DFT results

rev-vdW-DF2 gives COOH(ad) on a Ru(0001) slab preloaded with 1.3 C5H4Et groups per nm² (surface cell area 1.59 nm²) a shortest O-Ru distance (adsorbate O, surface Ru) of 2.17 angstrom, a shortest C-Ru distance (adsorbate C, surface Ru) of 2.03 angstrom, a d_max(O-C) within the adsorbate of 1.35 angstrom and an O-H bond length of the adsorbed species of 0.98 angstrom.